DFT results

crystal; symmetry; functional; remark; ΔE_mix vs. Fm3̄m Ba₂ZrTiO₆ and Fm3̄m Sr₂ZrTiO₆ [meV/atom]
TiZrSrBaO₆; F4̄3m, no. 216; PBEsol+U; doubtful: the cell and its end members may not have kept one structure; 3.748